DFT results

Calculations on B2 rubidium chloride (+2% (111) biaxial strain) with DFT-PBE yield an elastic strain energy of 1.462 meV atom⁻¹ and a half-trace of the in-plane stress tensor (compression negative) of 0.427 GPa.